Calculated properties

We ran transition-state theory on rev-vdW-DF2//r2SCAN+rVV10 on the reaction Te (adatom) + Si (top layer) → Te (top layer) + Si (adatom) (an adatom's exchange into the top layer) on biaxially strained (+1.5%) clean Si(001)-(2×1) (surface supercell of 2.44 nm²) (remark: not checked against measurements; a bare dimer is flat rather than buckled in some state; a lower path may exist; a structure isn't fully relaxed; on this stretched face a flat dimer may be lower) and found that its log k (base 10, s⁻¹), 400 °C is -1.8, its log k (base 10, s⁻¹), 600 °C is 1.7, its log k (base 10, s⁻¹), 800 °C is 3.8 and its log k (base 10, s⁻¹), 1000 °C is 5.3.
We ran ωB97M-V/C-PCM//B3LYP-D4 on the rupture of the Si–N linkage upon H2F3⁻ attack on Si(NHSiH3)2F–NHSiH3 (a molecular model of silicon nitride) in aqueous media (microsolvated by 3 extra waters, 1 mol/L etchant, associative route) (remark: this method missed its lab check) and found that its Gibbs free energy of TS3 (Si-N bond cleavage) relative to the separated reactants at 25 °C is 20.1 kJ mol⁻¹ and its ΔG of the product complex vs. separated reactants (25 °C) is -39.0 kJ mol⁻¹.
When the gas-phase ion-pair formation e⁻ + Ru(CO)4(NCMe) → Ru(CO)3(NCMe)⁻ + CO⁺ + e⁻ (NCMe: acetonitrile) is calculated with PBE0-D3(BJ)//ωB97X-D3(BJ) (remark: not checked against measurements), the Eth (thermochemical, 0 K) is 14.44 eV.
We ran r2SCAN on an H atom (neighbours Ga at 1.68 Å (which has 2 O), Ga at 1.74 Å (4 O); nearest O at 2.52 and 2.67 Å) at an O vacancy holding one H (charge 0; as H on metal; the missing O was bonded to 3 Ga; nearest metals Ga at 1.6 Å, Ga at 1.8 Å, Ga at 2.3 Å, Ga at 3.4 Å and Ga at 3.5 Å) in amorphous GaZnO_x (Ga/Zn = 5/1) (remark: not checked against measurements; a learned potential made the glass; this form is never the stable one in HSE06) and found that its isotropic ¹H HFCC is 149 MHz, its ¹H HFCC (smallest-magnitude principal component) is 143 MHz, its intermediate-magnitude principal value of the ¹H hyperfine tensor is 147 MHz and its ¹H hyperfine coupling tensor principal component (largest in magnitude) is 157 MHz.
When bcc Mo is calculated with r2SCAN + spin-orbit coupling (remark: not checked against measurements), the Sharvin conductance per unit area through the (001) plane is 1.22 ×10¹⁵ S/m², the Sharvin conductance per unit area through the (110) plane is 1.14 ×10¹⁵ S/m², the Sharvin conductance per unit area through the (111) plane is 1.19 ×10¹⁵ S/m² and the orientation-averaged ballistic conductance per unit area is 1.19 ×10¹⁵ S/m².
When the gas-phase dissociative electron attachment e⁻ + GaMe2(OEt) → GaMe2⁻ + OEt is calculated with CCSD(T)//ωB97X-D3(BJ) (remark: not checked against measurements; a structure keeps a stray imaginary mode), the Eth (thermochemical, 0 K) is 3.17 eV.
When the gas-phase reaction HfCl(OH)3 → HfCl(OH)2 + OH is calculated with a collision-limit estimate on ωB97M-V//PBE0-D3(BJ) (remark: not checked against measurements), the log10 k∞ (s⁻¹), upper bound, 200 °C is -42.4, the log10 k∞ (s⁻¹), upper bound, 300 °C is -32.0 and the log10 k∞ (s⁻¹), upper bound, 400 °C is -24.7.
We ran PBE0-D3(BJ)/SMD//B3LYP-D4 on the aqueous cleavage of the Zr-N bond of Zr(OH)3-NHZr(OH)3 (a cluster model of the oxidised surface of a nitride of Zr) by acid hydrolysis with H3O⁺ (3 further explicit waters, etchant at 1 mol/L, hydrolysis) (remark: this method missed its lab check; includes the metal's uptake of water; the metal may hold too few waters; forms with a further bridge, which can be much lower, were left out) and found that its ΔG of the reactant complex vs. separated reactants (25 °C) is -141.3 kJ mol⁻¹ and its ΔG of the product complex vs. separated reactants (25 °C) is -170.4 kJ mol⁻¹.
We ran r2SCAN ΔSCF on r2SCAN+rVV10 geometries on a C atom (in CO; bonded to O, and to Ru of the surface) of reacted COS (split into CO (on Ru) and S (on Ru)) on 0.25 ML O(hcp)/Ru(0001)-(2×2) (adsorbate coverage of 0.99 per nm²) (remark: not checked against measurements; other products may be lower) and found that its XPS chemical shift of C 1s vs. C bonded to O and S in the free COS molecule, corrected by adding the adsorbate-free surface's work function is -4.61 eV, its initial-state part of the C 1s shift (relative to C bonded to O and S in gaseous COS, after adding the adsorbate-free surface's work function) is -0.81 eV and its final-state (screening) part of the C 1s shift (relative to C bonded to O and S in gaseous COS, after adding the adsorbate-free surface's work function) is -3.80 eV.
We ran r2SCAN on interstitial P in tetragonal PbTiO3 (space group P4mm) (remark: the spin is unsure; a lower state may be missing) and found that its number of unpaired spins in charge state +5 is 0.0, its number of unpaired spins in charge state +4 is 1, its number of unpaired spins in charge state +3 is 0.0, its number of unpaired spins in charge state -1 is 0.0 and its local magnetic moment on the P atom in charge state +4, within its PAW sphere is 0.20 μB.
When B2H6 adsorbed on dried amorphous SiO2, with strained, exposed Si and 1.4 free OH per nm² (1.45 nm² cell) is calculated with optB88-vdW//r2SCAN+rVV10 (remark: not checked against measurements; one patch of a glass that a learned potential made; the slab has a lower form), the adsorption energy for molecular (undissociated) adsorption, negative if favourable is -0.52 eV.
When a P-on-In substitution in In3AlAs4 (space group P-43m) (ordered alloy) is calculated with G0W0@r2SCAN + r2SCAN+rVV10 relaxation energies (remark: spin-orbit coupling matters here, and is left out; not converged with the cell's size; not checked against measurements), the (+2/+1) defect level above the top of the valence band is 0.72 eV and the (+1/0) defect level above the top of the valence band is 0.93 eV.
We ran rev-vdW-DF2 on the conversion of surface-bound cyclo[CCCHCHCH] to surface-bound cyclo[CCCCHCH] and one hydrogen adatom on the scandium/silicon-terminated (010) face of ScSi (cell edges c < a < b) (remark: the barrier may be too low, as DFT didn't follow the whole path) and found that its stretched C-H bond length in the TS geometry (bond breaking) is 1.66 Å, its modulus of the imaginary harmonic frequency of the transition structure on a rigid slab is 209 cm^-1, its net adsorbate charge at the transition state from Bader analysis is -2.80 e and its zero-point vibrational energy correction to the forward reaction barrier is -0.13 eV.
We ran ωB97M-V without VV10//ωB97X-D3(BJ) on gaseous SiF2(NiPr2) (name: (diisopropylamido)difluorosilicon) (remark: not checked against measurements) and found that its mean static electronic polarisability is 16.4 Å^3.
We ran r2SCAN with half a core hole on an O atom (of a hydroxyl; neighbours Ga at 1.82 Å (which has 4 O), In at 2.13 Å (6 O); H at 1.010 Å; 1.01 Å from the defect) at interstitial H (charge +1; as a hydroxyl; nearest metals Ga at 2.3 Å, Ga at 2.3 Å, Zn at 2.4 Å, Zn at 2.5 Å and In at 2.6 Å) in amorphous In-Ga-Zn oxide (In:Ga:Zn = 2:2:1) (remark: such values missed their lab check; a learned potential made the glass; includes a lasting rearrangement of the glass) and found that its O K-edge XAS onset shift vs. the same atom in the defect-free structure is 1.13 eV and its shift in the center of gravity of the O K-edge absorption relative to the same atom without the defect is 1.43 eV.
We ran HSE06 on r2SCAN geometries on a Ga atom (bonded to 4 O; 2.55 Å from the defect) at interstitial H (charge -1; as a hydroxyl; nearest metals Zn at 2.5 Å, Ga at 2.6 Å, Zn at 2.6 Å, Zn at 2.6 Å and Zn at 2.6 Å) in amorphous GaZnO_x (Ga/Zn = 1/1) (remark: such values missed their lab check; a learned potential made the glass; it may ionize in a larger cell; metals trap two of the electrons, and in HSE06 such forms are almost never as stable as charge +1; includes a lasting rearrangement of the glass) and found that its nuclear quadrupole coupling constant C_Q of ⁷¹Ga is -16.2 MHz.